{"formula": "rhombohedral TiNbC2", "sg": "R-3m, rhombohedral", "case": "(10-10) surface, 4.5 Å film", "xc": "PBEsol", "density of states within about 0.2 eV of the Fermi level [states/eV per atom]": 0.691}
{"formula": "beta-silicon nitride", "case": "(0001) surface, 7.3 Å film", "xc": "HSE06@PBE", "calculated band gap [eV]": 3.36, "experiment": "bulk Si3N4 (amorphous): band gap = 5.0 eV (approximate value)"}
{"formula": "orthorhombic RuCoCuAl3", "sg": "Amm2, orthorhombic", "case": "(010) surface, 6.2 Å film", "xc": "PBE", "work function [eV]": 4.78}
{"formula": "rhombohedral indium monosulfide", "sg": "R3m, rhombohedral", "case": "two-dimensional structure, 2 layers", "xc": "PBE+D3(BJ)", "electron affinity [eV]": 4.74}
{"formula": "rhombohedral Ga2AsSb", "sg": "R3m, rhombohedral", "xc": "r2SCAN", "density of states within about 0.4 eV of the Fermi level [states/eV per atom]": 0.034}
{"formula": "orthorhombic InSc2N3", "sg": "Immm, orthorhombic", "case": "(001) surface, 9.6 Å film", "xc": "WC", "remark": "doubtful: it includes the strain energy of another functional's geometry", "surface energy [J/m2]": 2.70}
{"formula": "tetragonal AgNiIn", "sg": "I4mm, tetragonal", "case": "(100) surface, 9.4 Å film", "xc": "RPBE", "surface energy [J/m2]": 0.68}
{"formula": "Ga4AlP5", "sg": "Imm2", "xc": "PBE+D4", "remark": "doubtful: it includes the strain energy of another functional's geometry", "energy of formation [eV/atom]": -0.48}